DFT results

| Compound | Case | Method | Remark | Result |
|---|---|---|---|---|
| amorphous In-Ga-Zn-O (In:Ga:Zn = 2:1:1) | In atom (bonded to 6 O; 2.54 Å from the defect) at interstitial H (charge +1; as a hydroxyl; nearest metals Ga at 2.4 Å, In at 2.5 Å, Zn at 2.6 Å, In at 2.6 Å and Zn at 3.0 Å) | HSE06 on r2SCAN geometries | such values missed their lab check, which had only other elements; a learned potential made the glass; the sign means little, as η is near 1 | quadrupole coupling C_Q of ¹¹⁵In 220 MHz |
| low-density amorphous structure of InGaZnO4 at 4.75 grams per cubic centimetre | In atom (bonded to 5 O; 3.44 Å from the defect) at interstitial H (charge -1; as H on metal; nearest metals Ga at 1.6 Å, Ga at 2.0 Å, Ga at 2.8 Å, Zn at 3.3 Å and In at 3.4 Å) | LAK on r2SCAN geometries | such values missed their lab check, which had only other elements; a learned potential made the glass; usually not the lowest form at this charge | quadrupole coupling C_Q of ¹¹⁵In 260 MHz |
| amorphous In2O3 | In atom (bonded to 6 O; to 5 O without the defect; 3.10 Å from the defect) at interstitial H (charge -1; as H on metal; nearest metals In at 1.7 Å, In at 2.0 Å, In at 3.0 Å, In at 3.1 Å and In at 3.1 Å) | r2SCAN meta-GGA | such values missed their lab check, which had only other elements; a learned potential made the glass; usually not the lowest form at this charge; includes a lasting rearrangement of the glass | quadrupole coupling C_Q of ¹¹⁵In 348 MHz; field-gradient asymmetry η 0.69 |
| amorphous In-Ga oxide (In:Ga = 3:1) | In atom (bonded to 6 O; to 5 O without the defect; 3.67 Å from the defect) at interstitial H (charge -1; as H on metal; nearest metals In at 1.8 Å, In at 2.1 Å, In at 3.1 Å, In at 3.5 Å and In at 3.7 Å) | HSE06 on r2SCAN geometries | such values missed their lab check, which had only other elements; a learned potential made the glass; usually not the lowest form at this charge | quadrupole coupling C_Q of ¹¹⁵In 130 MHz |
| amorphous In-Ga-Zn-O (In:Ga:Zn = 1:3:2) | In atom (bonded to 5 O at 2.05 to 2.32 Å), quenched structure 7, no defects | r2SCAN meta-GGA | such values missed their lab check, which had only other elements; a learned potential made the glass | quadrupole coupling C_Q of ¹¹⁵In -349 MHz; field-gradient asymmetry η 0.34 |
| amorphous In-Ga-Zn oxide (In:Ga:Zn = 3:1:1) | In atom (bonded to 6 O at 2.12 to 2.33 Å), defect-free, quenched sample 1 | r2SCAN meta-GGA | such values missed their lab check, which had only other elements; a learned potential made the glass | quadrupole coupling C_Q of ¹¹⁵In 119 MHz; field-gradient asymmetry η 0.75 |
| amorphous In-Ga-Zn-O (In:Ga:Zn = 10:1:1) | In atom (with a share of the trapped electrons; neighbours O at 2.07, 2.11 and 2.13 Å; nearest metal In at 3.17 Å; 3.86 Å from the defect) at an O vacancy holding one H (charge -1; as H on metal; the missing O was bonded to 3 In; nearest metals In at 2.1 Å, In at 2.1 Å, In at 3.1 Å, In at 3.6 Å and Ga at 3.7 Å) | HSE06 on r2SCAN geometries | such values missed their lab check, which had only other elements; a learned potential made the glass; it may ionize in a larger cell; metals trap two of the electrons, and in HSE06 such forms are almost never as stable as charge +1; includes a lasting rearrangement of the glass | quadrupole coupling C_Q of ¹¹⁵In 191 MHz; field-gradient asymmetry η 0.55 |
| amorphous In-Ga-Zn-O (In:Ga:Zn = 1:2:1) | In atom (bonded to 6 O; 4.00 Å from the defect) at interstitial H (charge -1; as a hydroxyl; nearest metals Ga at 2.5 Å, Ga at 2.6 Å, Ga at 2.9 Å, Ga at 3.0 Å and Zn at 3.2 Å) | HSE06 on r2SCAN geometries | such values missed their lab check, which had only other elements; a learned potential made the glass; metals trap two of the electrons, and in HSE06 such forms are almost never as stable as charge +1 | quadrupole coupling C_Q of ¹¹⁵In 107 MHz |